{"compound": "gas-phase ligand-exchange reaction TiI₄ + Zn(C₂H₅)₂ → Ti(C₂H₅)I₃ + Zn(C₂H₅)I", "method": "ωB97M-V//ωB97X-D3(BJ)", "remark": "not checked against measurements; part of the path wasn't followed, so the barrier may be higher", "298 K activation enthalpy for the singlet channel measured from the separated-reactant asymptote [kJ/mol]": -4.5}
{"compound": "CoSi₂(111) (bare, Si-Co-Si termination)", "system": "reaction BuSH → C4H8* + HS* + H* (in which further bonds part too; BuSH = butanethiol), 1.10 nm² cell, gas at 10 Pa", "method": "transition-state theory on rev-vdW-DF2//r²SCAN+rVV10", "remark": "this method missed its lab check on sticking probabilities; a by-product's leaving isn't counted; a structure isn't fully relaxed; other bonds change too; the product can fall back, so it assumes a further step that takes 1 s; with estimated vibrations", "base-10 logarithm of the per-site net rate in s⁻¹ at 150 °C, assuming no competing reactions": -0.4, "base-10 logarithm of the per-site net rate in s⁻¹ at 250 °C, assuming no competing reactions": -3.0, "base-10 logarithm of the per-site net rate in s⁻¹ at 350 °C, assuming no competing reactions": -4.8, "base-10 logarithm of the per-site net rate in s⁻¹ at 450 °C, assuming no competing reactions": -6.1}
{"compound": "(100)-oriented Si₀.₅Ge₀.₅ (2×1 surface reconstruction, termination of 1 H/dimer atom)", "system": "recoil ejection of GeH from the surface, kick along the outward normal to the group GeH as a whole, which has 2 Ge-Ge and 1 Ge-Si bonds to the surface and whose Ge lies 1.45 Å below the highest atom, 1.22 nm² cell at 0 K", "method": "PBEsol on r²SCAN geometries", "remark": "not checked against measurements", "unrelaxed removal energy of neutral GeH (all atoms fixed) [eV]": 6.09}
{"compound": "gaseous GePhCl3", "system": "name: trichloro(phenyl)germane", "method": "binary-encounter-Bethe (BEB) theory on Hartree-Fock orbitals with an ωB97M-V threshold", "remark": "not checked against measurements", "total ionisation cross section σ_ion for 70 eV electrons [Å²]": 23.2, "total ionisation cross section σ_ion for 100 eV electrons [Å²]": 22.5, "total ionisation cross section σ_ion for 200 eV electrons [Å²]": 17.7, "total ionisation cross section σ_ion for 500 eV electrons [Å²]": 10.2, "total ionisation cross section σ_ion for 1000 eV electrons [Å²]": 6.18}